Simulation summary

α-cristobalite SiO₂ (101) with silanol number αOH = 4.9 nm⁻² (single silanols), surface O atom (bonded to Si, and to W of the adsorbate; 0.4 Å below the adsorbate-free surface's top heavy atom) beside the adsorbed product of the step O-W(NtBu)2(NMe2)* + H2O → O-W(NtBu)2(OH)* + HNMe2 (earlier: W(NtBu)2(NMe2)2 binds at O-H and loses NMe2 as HNMe2), areal coverage of 0.61 per square nanometer; HSE06 ΔSCF on r2SCAN+rVV10 geometries (remark: its lab check passed, but had no case like this; the product may have lower forms); O 1s XPS binding energy referred to the vacuum level of the surface before adsorption and calibrated to a single measured peak 537.11 eV; EB(O 1s) − EB(substrate O 1s) -0.84 eV
amorphous InGaZnO4, O atom (bonded to 1 In, 1 Ga and 2 Zn at 1.82 to 2.48 Å), defect-free, quenched sample 4; HSE06 on r2SCAN geometries (remark: such values missed their lab check; a learned potential made the glass); ¹⁷O quadrupole coupling constant (C_Q) -2.23 MHz